A neutral As vacancy in AuAsO4 (I-4) (48-atom cell) was studied in PBEsol, where its total magnetization of the cell equals 5 μB and its largest on-site spin moment equals 0.891 μB.
Within r2SCAN, the (110) surface of V5MnFe4 (P4/mmm) (6.0 Å film) (remark: doubtful) is found to have a surface energy σ of 2.36 J/m².
A gold substitutional on palladium in VPd₁₂ (#204) (1 out of 24) was studied in WC (remark: doubtful: it includes the strain energy of another functional's geometry), where its substitution energy E_sub equals 0.01 eV.
Within HSE06, Sr4CaS5 (I4/mmm) is found to have a theoretical minimum direct energy gap of 3.493 eV.
Within HSE06, a neutral selenium interstitial in AgCuIn₂Se₂Te₂ (#5) (relative to the pure elements, supercell of 32 atoms) (remark: doubtful: it includes the strain energy of another functional's geometry) is found to have a defect formation enthalpy ΔH_f of 1.29 eV.
Within HSEsol, a two-dimensional crystal of InGeTe₃ (#148) (2-layer) is found to have a theoretical band gap of 1.38 eV.
The (100) surface of Mg2CuInS4 (I-42m) (14.0 Å film) was studied in HSE06, where its surface energy σ equals 1.14 J/m².
Within HSEsol, the (100) surface of Mn3Co4Ga (I4/mmm) (9.9 Å film) is found to have a workfunction of 4.50 eV.
Within PBEsol, HgMg₂S₂Se (#156) is found to have a cell parameter a of 4.119 angstrom, a cell parameter along the c axis of 10.05 angstrom, a calculated density of 4.413 g/cm3, an average distance from each atom to its closest neighbor of 2.496 angstrom and an average distance from S to its 4 nearest neighbors of 2.482 angstrom.
Within r2SCAN, the (110) surface of CaYRh₂ (#123) (film 7.1 angstroms in thickness) is found to have a theoretical band gap of 0.00 eV.
A zinc substitutional on magnesium in Rb₂MgMnF₆ (#123) (1 out of 4) was studied in r2SCAN (remark: not the ground state), where its cell parameter a equals 5.865 angstrom, its cell parameter along the c axis equals 4.159 angstrom, its average distance from the impurity site to the 6 nearest atoms equals 2.059 angstrom and its lattice volume change on a per-atom basis equals 0.418 %.
Within HSE06, the (110) surface of Sc₄RhGa₃ (#123) (film 4.7 angstroms in thickness) (remark: doubtful: it includes the strain energy of another functional's geometry) is found to have a surface energy σ of 1.35 J/m².